Fr2RbMnO4 (space group Imm2) by r2SCAN+U => effective mass of electrons along the crystallographic b axis 2.4 m₀, electron effective mass along the a axis 5.6 m₀, electron effective mass along the c axis 5.9 m₀
Ba2CdIrO6 (space group Fm-3m) by r²SCAN => conduction-band density-of-states effective mass 3.5 m₀, effective conduction band density of states (300 K) 1.6e+20 per cm³, separation between the lowest conduction band and the next one of the same spin 0.00 eV, hole mass 2.7 m₀, m*_DOS,h 3.4 m₀, valence band effective density of states Nv at room temperature 1.6e+20 per cm³
Ti2Rh5P (space group Pbam) by r²SCAN => D(EF) 0.10 per eV per atom
C12H36Cl2MoP4 (space group I-42m) by r2SCAN+rVV10 => E_form -0.27 eV atom⁻¹
Sc4Ag3In2 (space group C2/m) by r²SCAN => n(Sc 3d) per atom summed over filled states 1.9, DOS-weighted average of E − EF over occupied Sc 3d states -1.60 eV, n(Ag 4d) per atom summed over filled states 9.7, DOS-weighted average of E − EF over occupied Ag 4d states -5.28 eV, n(In 5s) per atom summed over filled states 1.3, DOS-weighted average of E − EF over occupied In 5s states -6.02 eV
Rb3Pb2Br2Cl5 (space group I4/mmm) by r2SCAN+rVV10 => Pb–Cl nearest-neighbor distance 2.80 Å, Pb–Br nearest-neighbor distance 2.94 Å, Rb–Br nearest-neighbor distance 3.34 Å, Rb–Cl nearest-neighbor distance 3.61 Å
Ca3Pd2Sb3 (space group Cmcm) by r²SCAN => ε2^inter(3 eV) 12, ε2^inter(5 eV) 6.8
perovskite sodium iron trifluoride by r2SCAN+U => computed energy gap 3.02 eV
C11H18Cl2N4OZn (space group P-1) by r2SCAN + SOC => spin splitting of the valence band 0.00 meV, valence-band spin-splitting coefficient α 0.00 eV Å, conduction-electron spin splitting 0.00 meV, spin-splitting coefficient α for conduction electrons 0.00 eV Å
Rb2Mg2InBr7 (space group I4/mmm) by r2SCAN+rVV10 => average Bader volume per Rb atom 29.2 Å³, average Bader volume per Mg atom 5.8 Å³, average Bader volume per In atom 31.7 Å³, average Bader volume per Br atom 38.3 Å³
Ce2PoO2 (space group I4/mmm) by r²SCAN => Ce–O nearest-neighbor distance 2.37 Å, Ce–Po nearest-neighbor distance 3.60 Å
Li8CrS6 (space group P63cm) by r²SCAN => computed energy gap 1.36 eV